{"compound": "SiO2(101) (α-cristobalite, 4.9 single silanols/nm²)", "system": "band of the O-H stretch of OH bonded to Si (2 modes per cell) at the reacting site after the step Ga-O-H* + HfCl4 → Ga-O-HfCl3* + HCl (earlier: GaMe3 binds at O-H and loses Me as CH4, then H2O replaces the grafted group's Me with OH, releasing CH4 (twice)), 1.6 nm² surface cell", "method": "r2SCAN+rVV10", "remark": "the product may have lower forms", "average interatomic distance in the bonds that stretch [Å]": 0.962, "longitudinal Cartesian force constant between the bonded atoms [eV/Å²]": 49.7}
{"compound": "otherwise H-covered Si(001) (2 × 1), top layer Ge", "system": "band of the symmetric Ge-Si stretch of Si bonded to two Ge (one mode per cell) at the reacting site after the step SiH2* → Si* + H2(g) (bridging the two atoms of one dimer (Ge and Ge)), 2.4 nm² surface cell", "method": "PBEsol", "remark": "the product may have lower forms", "average interatomic distance in the bonds that stretch [Å]": 2.342}
{"compound": "hydroxylated α-Al2O3(0001), with 15.3 bridging OH per nm²", "system": "band of the symmetric Si-C stretch of CH3 bonded to Si (one mode per cell) at the reacting site before the step O-SiMe3* + TiCl4 → O-TiCl3* + SiMe3Cl (earlier: SiMe3(NMe2) binds at O-H and loses NMe2 as HNMe2), 1.4 nm² cell", "method": "r2SCAN+rVV10", "average interatomic distance in the bonds that stretch [Å]": 1.882, "longitudinal Cartesian force constant between the bonded atoms [eV/Å²]": 13.7, "fraction of the band's vibrational character from the assigned motion [%]": 61}